DFT results

When Co3Nb2O8 in No. 2 is calculated with PBEsol+DMFT, the largest long-lived d-shell local moment in the paramagnetic state is 2.843 μB and the max. instantaneous d moment is 2.875 μB.